We ran DFT (LDA) on GaAlN2 (space group P3m1) (-1.5% uniaxial strain along [11-20]) and found that its E_strain is 2.487 meV atom⁻¹ and its uniaxial tensile stress (negative in compression) is -4.902 GPa.
We ran rigid-ion Morse (force field) on MgO4Zn3 (space group Cm) (+4.5% (001) biaxial strain) and found that its E_strain is 22.00 meV atom⁻¹ and its average in-plane stress (tensile positive) is 6.491 GPa.
When CGe3Si3Sn (space group Cm) (under uniaxial strain of +2.4% in the [001] direction, other dimensions fixed) is calculated with GFN1-xTB (tight binding), the E_strain is 5.255 meV atom⁻¹ and the uniaxial tensile stress (negative in compression) is 3.334 GPa.
We ran DFT-PBEsol on 4H-SeZn (space group P6_3mc) (+2.4% (0001) biaxial strain) and found that its E_strain is 9.692 meV atom⁻¹ and its average in-plane stress (tensile positive) is 2.938 GPa.
We ran DFT-PBEsol on Se2Sn3Te (space group I4/mmm) (+2% (100) biaxial strain) and found that its E_strain is 5.834 meV atom⁻¹ and its average in-plane stress (tensile positive) is 1.669 GPa.
We ran PET-MAD-S 1.6+D3(BJ) (machine-learned potential) on Al4PAs3 (space group Pmm2) (+2.25% biaxial strain in the (001) plane) and found that its E_strain is 7.385 meV atom⁻¹ and its average in-plane stress (tensile positive) is 2.349 GPa.
We ran MACE-MPA-0 (machine-learned potential) on O2RhS2Sr2 (space group Imm2) (+2% (001) biaxial strain) (remark: doubtful: it relaxed to a cell whose proportions differ from the given one's by over 8%) and found that its E_strain is 4.405 meV atom⁻¹ and its average in-plane stress (tensile positive) is 1.834 GPa.
We ran MACE-MPA-0 (machine-learned potential) on MgAl3 (space group Cmmm) (+3% biaxial strain in the (001) plane) and found that its E_strain is 10.71 meV atom⁻¹ and its average in-plane stress (tensile positive) is 3.045 GPa.
We ran rSCAN on InGa3As4 (space group Cm) (+0.8% biaxial strain in the (100) plane) and found that its E_strain is 1.432 meV atom⁻¹ and its average in-plane stress (tensile positive) is 1.207 GPa.
We ran DFT-PBE on In3AsSb2 (space group I4/mmm) (-4.5% biaxial strain in the (001) plane) and found that its E_strain is 44.77 meV atom⁻¹ and its average in-plane stress (tensile positive) is -4.076 GPa.
We ran PET-OMat-S (machine-learned potential) on Mo3Ru5 (space group Pmm2) (+3% biaxial strain parallel to (001), zero out-of-plane strain) and found that its E_strain is 46.82 meV atom⁻¹ and its average in-plane stress (tensile positive) is 16.19 GPa.
When CoCuNiPt (space group Pmmm) (-0.75% (100) biaxial strain) is calculated with EAM (force field), the E_strain is 0.682 meV atom⁻¹ and the average in-plane stress (tensile positive) is -1.271 GPa.